Computed values

According to DFT-HSE06, RbAgS (Cmcm) has a computed bandgap of 3.02 eV.

According to DFT-r2SCAN, La2Ir3PtGe4 (P-4m2) has a computed bandgap of 0.00 eV.

At the DFT-HSE06 level, monoclinic TlNa₂K₃Br₆ (C2/m) shows a computed bandgap of 4.58 eV.

At the DFT-r2SCAN level, Ti7GaN2 (Fm-3m) shows a computed bandgap of 0.00 eV.

According to r²SCAN+rVV10, Tl2AgSbBr6 (P21/c) has a computed bandgap of 1.66 eV.

At the DFT-HSE06 level, cubic TiInAg₃Se₄ (P4̄3m) shows a computed bandgap of 2.15 eV.

At the DFT-HSE06 level, monoclinic RuAg₃Cl₂F₆ (C2/m) shows a computed bandgap of 0.97 eV.

According to DFT-r2SCAN, monoclinic Ga₄Sr₅Ba (C2/m) has a computed bandgap of 0.00 eV.

At the DFT-HSE06 level, monoclinic CeNa₂Cs₂Se₄ (C2/m) shows a computed bandgap of 1.69 eV.

At the DFT-HSE06 level, trigonal Ti₂Te₃Se (P3̄m1) shows a computed bandgap of 0.00 eV.

At the DFT-HSE06 level, cubic HfSrF₆ (Fm3̄m) shows a computed bandgap of 9.28 eV.

At the DFT-r2SCAN level, K2ZnP4O12 (Cc) shows a computed bandgap of 5.79 eV.